Calculated properties

Within DFT (r2SCAN), Y3Cu2In (space group P4/mmm) is found to have an ε2 at 3 eV excluding the intraband (Drude) term of 13 and an ε2 at 5 eV excluding the intraband (Drude) term of 7.6. B2 CoSi was studied in DFT (r2SCAN), where its ε2 at 0.5 eV excluding the intraband (Drude) term equals 20, its ε2 at 0.75 eV excluding the intraband (Drude) term equals 12, its ε2 at 1 eV excluding the intraband (Drude) term equals 13, its ε2 at 1.25 eV excluding the intraband (Drude) term equals 20, its ε2 at 1.5 eV excluding the intraband (Drude) term equals 22 and its ε2 at 2 eV excluding the intraband (Drude) term equals 17. Within DFT (r2SCAN), orthorhombic Sr3Zn8Al3 (space group Immm) is found to have an ε2 at 0.5 eV excluding the intraband (Drude) term of 84, an ε2 at 0.75 eV excluding the intraband (Drude) term of 65, an ε2 at 1 eV excluding the intraband (Drude) term of 62, an ε2 at 1.25 eV excluding the intraband (Drude) term of 36, an ε2 at 1.5 eV excluding the intraband (Drude) term of 32 and an ε2 at 2 eV excluding the intraband (Drude) term of 22. La3Ru8P8 (space group P4/mmm) was studied in DFT (r2SCAN), where its ε2 at 3 eV excluding the intraband (Drude) term equals 12 and its ε2 at 5 eV excluding the intraband (Drude) term equals 8.7. Within DFT (r2SCAN), Tl2Pb7 (space group P-31m) is found to have an ε2 at 3 eV excluding the intraband (Drude) term of 13 and an ε2 at 5 eV excluding the intraband (Drude) term of 1.9. BaSc2Sn2O (space group P4/mmm) was studied in DFT (r2SCAN), where its ε2 at 3 eV excluding the intraband (Drude) term equals 9.1 and its ε2 at 5 eV excluding the intraband (Drude) term equals 8.7. Within DFT (r2SCAN), hexagonal MgCuBi (space group P63mc) is found to have an ε2 at 0.5 eV excluding the intraband (Drude) term of 2.4, an ε2 at 0.75 eV excluding the intraband (Drude) term of 4.1, an ε2 at 1 eV excluding the intraband (Drude) term of 9.7, an ε2 at 1.25 eV excluding the intraband (Drude) term of 20, an ε2 at 1.5 eV excluding the intraband (Drude) term of 22 and an ε2 at 2 eV excluding the intraband (Drude) term of 27. tetragonal FeCo4Ir (space group P4/mmm) was studied in DFT (r2SCAN), where its ε2 at 3 eV excluding the intraband (Drude) term equals 20 and its ε2 at 5 eV excluding the intraband (Drude) term equals 5.8.